First-principles data

Crystal	Symmetry	Method	Colour CIELAB (L*)	Colour CIELAB (a*)	Colour CIELAB (b*)	Colour CIELAB (C*)
Ni2Ga	C2/m	DFT-r2SCAN	81	0.00	10	10
BaNi9As5	P6_3/mmc	DFT-r2SCAN	76	1	7	7
Sc6IrGa5	Cmmm	DFT-r2SCAN	79	1	3	3
Sr3Ga4Al2	C2/m	DFT-r2SCAN	80	-2	0.00	2
YAgIn3	I4mm	DFT-r2SCAN	83	-1	-1	1
Sr5In4Sn	P4/mmm	DFT-r2SCAN	79	10	-3	11
Pd3Ag2Au3	Immm	DFT-r2SCAN	80	2	4	4
MgSn2	Fddd	DFT-r2SCAN	92	0.00	-2	2
Ba2RhPdGa6	R-3m	DFT-r2SCAN	80	-3	2	4
ScHf5Zr6	Cmmm	DFT-r2SCAN	78	3	5	6
Ag6Zn5	C2/m	DFT-r2SCAN	90	2	2	3
Ti2Ni9Cu	P4/mmm	DFT-r2SCAN	84	2	-2	3